Ir(acac)3-based thermal ALD of iridium on iridium (211) with H2O as the reactant gas, doses: 10 Pa for 2 s then 100 Pa for 10 s, with 5 s purges, acac: acetylacetonate; a mean-field microkinetic model on rev-vdW-DF2 (worse than guessing on published processes) (remark: this model missed its lab check; every site acts as a step edge in the model; the model has no sink for the precursor's carbon, so any that stays limits growth; self-limited growth, with solid C favoured); net growth per cycle (GPC) of Ir at 200 °C 0.18 atoms/nm²